SnMg$_4$Se$_2$Te$_3$ (#160) | DFT (LDA) (remark: doubtful: it includes the strain energy of another functional's geometry) | energy of formation: -0.9 eV/atom
Cd$_2$HgS$_2$Se (#156) | Stillinger-Weber (force field) | bulk modulus: 59 GPa